crystal; space group; case; method; remark; result
surface-hydroxylated m-HfO2(-111) (2.3 OH_t and 2.3 OH_br per nm²); -; "C atom (in C6H19N3OTa; bonded to 3 H and N; one of 6 alike) of the adsorbed product of the step O-Ta(NMe2)4* + H2O → O-Ta(NMe2)3(OH)* + HNMe2 (earlier: Ta(NMe2)5 binds at O-H and loses NMe2 as HNMe2), coverage 0.76 × 10¹⁴ cm⁻²"; HSE06 ΔSCF on r2SCAN+rVV10 geometries; "not checked against measurements; the product may have lower forms"; C 1s core-level shift vs. C bonded to 3 H and N in gas-phase Ta(NMe2)5 -0.16 eV
α-cristobalite SiO2(101) slab with single (Q3) silanols at a coverage of 4.9 nm⁻²; -; "C atom (in C6H19HfInN3O2; bonded to 3 H and N; 1.3 Å above the adsorbate-free surface's top heavy atom) of the adsorbed product of the step In-O-H* + Hf(NMe2)4 → In-O-Hf(NMe2)3* + HNMe2 (earlier: InMe3 binds at O-H and loses Me as CH4, then H2O replaces the grafted group's Me with OH, releasing CH4 (twice)), coverage 0.61 × 10¹⁴ cm⁻²"; HSE06 ΔSCF on r2SCAN+rVV10 geometries; "not checked against measurements; the product may have lower forms"; C 1s CLS referenced to C bonded to 3 H and N in free Hf(NMe2)4, average of 8 like atoms -0.02 eV
wurtzite ZnO(10-10) bearing 11.9 F per nm² after fluorination; -; "C atom (bonded to O and 2 C; one of 2 alike) of intact adsorbed hexafluoroacetylacetone (enol), coverage 0.75 × 10¹⁴ cm⁻²"; PBEsol ΔSCF on r2SCAN+rVV10 geometries; "not checked against measurements; the surface is metastable, as it has a lower form; at best metastable, as a reacted form is lower; a bond of the surface opens; less sure, as electrons probably drifted into a level that the hole pulls down"; core-level C 1s binding-energy shift (relative to C bonded to O and 2 C in gaseous Hhfac, a mean over 2 such atoms) -0.22 eV
bare Al(111); -; "C atom (in C5H7O2; bonded to O and 2 C; one of 2 alike) of the adsorbed product of the step Cu(acac)2 → Cu(acac)* + acac*, coverage 0.91 per nm²"; RPBE ΔSCF on r2SCAN+rVV10 geometries; "not checked against measurements; the product may have lower forms"; shift in C 1s core ionisation energy (binding energy plus adsorbate-free surface work function) relative to carbon attached to 4 H in CH4 gas -1.29 eV
4H-SiC with SiO2 films on its polar faces; -; "C atom (bonded to 1 C at 1.51 Å and 3 Si at 1.94 to 1.98 Å; 1.6 Å from the defect's centre; 6.3 Å into the 4H-SiC from the interface at the Si face (0001) of 4H-SiC) at a Si vacancy (charge +2; 5.8 Å into the 4H-SiC from the interface at the Si face (0001) of 4H-SiC) in a stack"; r2SCAN ΔSCF on HSE06 geometries; "atoms' shifts narrowly missed their lab check; one small model of the interface; atoms move off their sites"; XPS binding-energy shift of C 1s from the same atom's defect-free value 1.82 eV
zinc-blende InP; F-43m; C on P's site next to Si on In's site, charge 0, atom: C with 1 Si at 1.87 Å and 3 In at 2.30 Å, part of the defect; PBEsol ΔSCF on r2SCAN geometries; "such values missed their lab check; one k-point can split like atoms by about 0.3 eV"; C 1s core-level shift with respect to C_P in the -1 charge state 0.58 eV
pristine monoclinic ZrO2(-111); -; C atom (bonded to H and 3 F) of intact adsorbed CHF3, coverage 0.75 × 10¹⁴ cm⁻²; r2SCAN ΔSCF on r2SCAN+rVV10 geometries; "not checked against measurements; less sure, as electrons probably drifted into a level that the hole pulls down"; "C 1s core-electron binding energy shift (ΔCEBE) from C attached to H and 3 F in gaseous CHF3 -1.21 eV; carbon 1s shift, final-state (screening) part, relative to C bonded to H and 3 F in gaseous CHF3 -1.66 eV"
bare Pd(111) slab; -; "C atom (bonded to O and 2 C, and to Pd of the surface; C-O 1.35 Å, C-C 1.43 to 1.52 Å, C-surface Pd 2.16 Å) of intact adsorbed hexafluoroacetylacetone (enol), coverage 0.95 × 10¹⁴ cm⁻²"; PBEsol ΔSCF on r2SCAN+rVV10 geometries; not checked against measurements; core-level C 1s binding-energy shift (relative to C bonded to O and 2 C in gaseous Hhfac, 1.31, 1.36 and 1.52 Å from its heavy neighbours, after adding the adsorbate-free surface's work function) -2.87 eV